Calculated properties

- cristobalite-like germanium diselenide (space group #122), interstitial Zn: DD-RSH-CAM (remark: this charge state isn't settled) d_min(Zn–Se), q = +2 2.52 Å, d_min(Zn–Se), q = 0 2.46 Å